Formula & Symmetry & Case & Theory & Remark & Result \\
\hline
4H-silicon carbide & P6$_3$mc & silicon-site scandium adjacent to an interstitial fluorine atom, 4H polytype, charge +1, spin 1/2, on the quasi-cubic site of Si, about Cs symmetry, nucleus: Si with 4 C at 1.86 to 1.89 Å, 4.47 Å from the atom with the most spin, mean of 2 alike & PBEsol on HSE06 geometries & - & integrated spin magnetization in the atom's Voronoi volume 0.011 electrons \\
the reaction AlH2(CH3)* → AlH2* + CH3* on Al-terminated NiAl(100) & - & - & harmonic transition-state theory on optB88-vdW//rev-vdW-DF2 & the same calculation in rev-vdW-DF2 missed its lab check on barriers; no saddle was found on the path & log10 of the forward rate constant in s⁻¹ at 200 °C 5.9; log10 of the forward rate constant in s⁻¹ at 300 °C 7.2; log10 of the forward rate constant in s⁻¹ at 400 °C 8.0; log10 of the backward rate constant in site⁻¹ s⁻¹ at 300 °C and unit coverages 5.9; log10 of the reactive sticking coefficient at 300 °C 0.0 \\
rutile (titanium dioxide) & - & titanium-site iridium, charge +2, spin 3/2, about D2h symmetry, nucleus: O with 3 Ti at 1.95 to 1.97 Å, 3.54 Å from the atom with the most spin, mean of 4 alike & r2SCAN on HSE06 geometries & in a test radical the isotropic part was over 25% off the all-electron value & ¹⁷O hyperfine coupling (A$_{xx}$ + A$_{yy}$ + A$_{zz}$)/3 -1.07 MHz; A$_{dip}$(¹⁷O) (A∥ = A$_{iso}$ + 2A_dip) 0.42 MHz \\
clean Cu$_2$O(111) surface & - & surface Cu atom (bonded to H and O; 0.8 Å below the adsorbate-free surface's top heavy atom) beside reacted trisilylamine (split into H8NSi3 (on Cu and O) and H (on Cu)), 0.81 nm⁻² coverage & PBEsol ΔSCF on r2SCAN+rVV10 geometries & its lab check passed, but had no case like this; another termination may be more stable; the surface is metastable, as it has a lower form; its calibration, in a metal, may not carry over; other products may be lower; less sure for a transition metal in a compound & Cu 2p3/2 binding energy (referenced to the vacuum level of the adsorbate-free surface, calibrated to one measured line) 937.52 eV \\
Ge (germanium) & Fd$\bar{3}$m & interstitial Ti at the 90° Shockley partial, Burgers vector 1/6⟨112⟩, line along ⟨110⟩, glide plane (111), core structure: glide set, with the double-period reconstruction, one defect per 16.1 Å of line & r2SCAN meta-GGA & this method missed its lab check in Si & binding energy to the dislocation (positive = attractive) at a Fermi level 0.02 eV above the VBM 0.81 eV; binding energy to the dislocation (positive = attractive) at a Fermi level 0.24 eV above the VBM 1.03 eV \\
a-InGaO (In:Ga = 2:1) & - & O atom (bonded to 3 In and 1 Ga at 1.89 to 2.44 Å), defect-free quenched configuration #7 & HSE06 on r2SCAN geometries & such values missed their lab check; a learned potential made the glass; the sign means little, as η is near 1 & C_Q(¹⁷O) 2.30 MHz \\
a single Co adatom on one layer of pseudomorphic Cu on Ir(111) & - & - & DFT (PBEsol) & the same calculation in r2SCAN+rVV10 missed its lab check on metal adatoms; the added element's arrangement is assumed & ΔE$_{ads}$ from the free atom (negative = exothermic) -3.661 eV \\
bare (100)-oriented silicon surface with asymmetric dimers in a primitive (2×2) pattern & - & Si atom (bonded to 2 H and 2 N) of intact adsorbed SiH2(NHtBu)2, 0.42 nm⁻² coverage & r2SCAN on r2SCAN+rVV10 geometries & at best metastable, as a reacted form is lower & Q$_{Bader}$ of Si (ground state) 2.82 e; Bader charge on core-ionised Si, counting the hole's positive charge 2.26 e; number of electrons gained by the adsorbate on core-hole formation from Bader analysis, which overestimates the charge transfer 0.30 \\